Calculated properties

Formula, Symmetry, Functional, Result
Na3AuS2, R-3c, r2SCAN, calculated density 3.95 g cm⁻³; energy relative to the most stable decomposition products -20 meV atom⁻¹; crystal binding energy relative to isolated atoms 3.16 eV/atom
RbInTe2, C2/c, PBE, calculated density 4.30 g cm⁻³; crystal binding energy relative to isolated atoms 2.68 eV/atom